Calculated properties

crystal & symmetry & system & method & density of states within about 0.4 eV of the Fermi level [states/eV per atom] \\
\hline
SrLa₂Pd₉ & R-3m & pressurized to 8 GPa & GGA-PBEsol & 0.562 \\